DFT results

Calculations on ScIn2N3 (P-3m1) ((0001) in-plane biaxial strain of -0.5%) with SOGGA yield an elastic strain energy of 0.890 meV/atom and a mean in-plane normal stress in the tension-positive convention of -2.162 GPa. With PBEsol, we obtain for Ir2CuZn (P4mm) (-1.5% uniaxial strain along [100]) a lowest zone-center optical phonon frequency (negative if imaginary) of 107.2 cm-1. With PET-OMAD-S+D3(BJ) (machine-learned potential), we obtain for ordered W0.5Mo0.5S1.75Se0.25 (P3m1) ((0001) in-plane biaxial strain of +0.75%) a lowest zone-center optical phonon frequency (negative if imaginary) of 22.83 cm-1. Calculations on TiZnGa2 (C2/m) with PBEsol yield a cell volume per atom of 14.6 A^3/atom. With r2SCAN+D3(BJ)+SOC, we obtain for pyrochlore Lu2Ti2O7 (at 1.5 gigapascals) a cell volume per atom of 11.2 A^3/atom. With MACE-MPA-0 (machine-learned potential), we obtain for WMnFeAl (F-43m) a cell volume per atom of 12.7 A^3/atom. Calculations on Rb2AsOF5 (I4mm) ((110) in-plane biaxial strain of +1%) with r2SCAN yield an elastic strain energy of 0.311 meV/atom and a mean in-plane normal stress in the tension-positive convention of 0.284 GPa. With vdW-DF3-opt1, we obtain for CuSbAs2 (I-42d) a DOS near E_F (about ±0.2 eV) of 0.153 states/eV per atom. With r2SCAN+SOC, we obtain for BaPdSi3 (I4mm) a DOS near E_F (about ±0.2 eV) of 0.366 states/eV per atom. Calculations on ordered HfS1.5Se0.5 (Pm) with vdW-DF3-opt1 (remark: without LO-TO splitting) yield a highest phonon wavenumber at q = 0 (without LO–TO splitting) of 318 cm-1. With MACE-MPA-0 (machine-learned potential), we obtain for VZrCrRu (P4mm) (at the lattice parameters of TaZrCrRu) (remark: without LO-TO splitting) a highest phonon wavenumber at q = 0 (without LO–TO splitting) of 189 cm-1. Calculations on Ba2SF2 (P-3m1) with vdW-DF-C09 (remark: without LO-TO splitting) yield a highest phonon wavenumber at q = 0 (without LO–TO splitting) of 266 cm-1. Calculations on CaIn4Sb2 (R-3m) with PBEsol yield a DOS near E_F (about ±0.2 eV) of 0.613 states/eV per atom. Calculations on In4N2PAs (R3m) with PBEsol+D3(BJ) (remark: doubtful: it includes the strain energy of another functional's geometry) yield an E_form of 0.10 eV/atom. Calculations on Hf3TaN (Pm-3m) with vdW-DF (remark: without LO-TO splitting) yield a highest phonon wavenumber at q = 0 (without LO–TO splitting) of 507 cm-1. With HSE06, we obtain for Mg5CdO6 (P-6m2) (at the lattice parameters of Mg5ZnO6) a calculated minimum direct band gap of 3.389 eV and an optical transition energy (median) of 12.56 eV. With HSEsol, we obtain for Mg3Y (Pm-3m) (remark: without LO-TO splitting) a highest phonon wavenumber at q = 0 (without LO–TO splitting) of 230 cm-1. With r2SCAN, we obtain for cubic Si3N4 (sheared by +3.6% between the [001] and [110] axes) an avg. NN distance r_NN of 1.799 Å, a minimum first-shell distance around N of 1.750 Å and a longest N–neighbour distance in the first coordination sphere of 1.881 Å. Calculations on NbVO5 (Pmn2_1) ((001) in-plane biaxial strain of +0.8%) with r2SCAN (remark: without LO-TO splitting) yield a highest phonon wavenumber at q = 0 (without LO–TO splitting) of 997 cm-1. Calculations on ordered SrW0.5Mo0.5O4 (I-4) with MGGAC (remark: doubtful) yield an electron effective mass of 3.29 m_e. With HSE06, we obtain for CdInGaSe2Te2 (C2) a cell volume per atom of 31.6 A^3/atom. With r2SCAN+D3(BJ), we obtain for Ca2MgPAs (Cmc2_1) a calculated minimum direct band gap of 1.900 eV. With Stillinger-Weber (force field), we obtain for ordered HgSe0.125Te0.875 (P-42m) a G_H of 14.82 GPa, a modulus of elasticity (Hill average) of 39.90 GPa, an elastic constant C11 of 58.10 GPa, an elastic constant C12 of 35.96 GPa, an elastic constant C13 of 35.97 GPa and an elastic constant C33 of 58.03 GPa. Calculations on ordered Ba0.5Sr0.5AlGaO4 (P-3) ((0001) in-plane biaxial strain of +0.5%) with PBEsol yield an ε_s of 25.6.